| formula | symmetry | functional | remark | energy of mixing from SrCu2O2 and BaCu2O2 in the I41/amd structure [meV/atom] |
|---|---|---|---|---|
| barium strontium copper oxide BaSrCu$_{4}$O$_{4}$ | #119 | PBE+U | doubtful: it includes the strain energy of another functional's geometry | 8.724 |